compound & case & theory & remark & Gibbs energy of the reactant complex relative to the separated reactants (25 °C) [kJ/mol] & Gibbs energy of the first transition state relative to the separated reactants (Si-O forms, 25 °C) [kJ/mol] & Gibbs energy of the first intermediate relative to the separated reactants (adduct, 25 °C) [kJ/mol] & Gibbs energy of the second transition state relative to the separated reactants (H transfer, 25 °C) [kJ/mol] & Gibbs energy of the second intermediate relative to the separated reactants (adduct, 25 °C) [kJ/mol] & Gibbs energy of the third transition state relative to the separated reactants (Si-O forms, 25 °C) [kJ/mol] \\
\hline
the aqueous cleavage of the Si-N bond of Si(OSiH3)(NH2)2-NHSiH3 (a cluster model of silicon oxynitride) by H3PO4 & 3 further explicit waters, etchant at 1 mol/L, associative path & LC-ωPBE-D3(BJ)/SMD//B3LYP-D4 & this method missed its lab check & 0.6 & 6.6 & -32.1 & -34.8 & -60.3 & -40.6 \\